| Compound | Space group | Case | Theory | Remark | Result |
|---|---|---|---|---|---|
| wurtzite AlN | P63mc | Zn on Al's site next to Zr on Al's site, charge +1, spin 1/2, about Cs symmetry, nucleus: N with 4 Al at 1.89 to 1.90 Å, 2.92 Å from the atom with the most spin | hybrid DFT (HSE06) | - | isotropic hyperfine parameter A_iso of ¹⁴N 2.63 MHz; nitrogen-14 anisotropic hyperfine parameter (A∥ − a)/2 2.63 MHz; ¹⁴N nuclear quadrupole coupling constant 0.31 MHz; EFG asymmetry (Vxx − Vyy)/Vzz 0.04; net unpaired spin inside the atomic Voronoi polyhedron 0.046 electrons; spin-up minus spin-down s occupation in the atom's PAW sphere 0.002 electrons |
| amorphous In-Ga-Zn oxide (In:Ga:Zn = 4:1:1) | - | O atom (neighbours Zn at 1.95 Å (which has 5 O), In at 2.17 Å (5 O), In at 2.20 Å (5 O), In at 2.29 Å (7 O); 2.58 Å from the defect) at interstitial H (charge -1; as H on metal; nearest metals Zn at 1.7 Å, In at 1.9 Å, In at 3.1 Å, Zn at 3.2 Å and In at 3.2 Å) | r²SCAN ΔSCF | not checked against measurements; a learned potential made the glass; usually not the lowest form at this charge; without the cell's charged background, about 0.2 eV higher per unit of positive charge | XPS chemical shift ΔEb of the O 1s level relative to its mean in the defect-free film -0.64 eV |
| Al2O3 film on the In0.5Ga0.5As(110) substrate | - | Ga atom (bonded to 1 F at 1.92 Å and 3 As at 2.43 to 2.57 Å; bonded to the added F; 1.4 Å into the In0.5Ga0.5As from the interface) at an As dangling bond (backed by two Ga and one In) with added F (charge -2; 1.7 Å into the In0.5Ga0.5As from the interface) in a stack | HSE06 ΔSCF | atoms' shifts narrowly missed their lab check; one small model of the interface; the alloy is an ordered stand-in; the passivant doesn't stay bonded at the defect; the defect has rebonded away from its first site | Ga 2p binding energy shift with respect to the same atom without the defect -1.17 eV |
| Ge(100)-(2×1), with one OH and one H on each dimer, and every OH on the same side of the row | - | Cl atom (in Cl3Si; bonded to Si; one of 3 alike) of reacted SiHCl3 (split into Cl3HOSi (with OH from the slab, with no bond to the surface) and H (on Ge)), coverage 0.78 per nm² | PBEsol ΔSCF on r²SCAN+rVV10 geometries | not checked against measurements; other products may be lower | Cl 2p3/2 binding energy shift relative to Cl bonded to Si in gas-phase SiHCl3 -1.60 eV |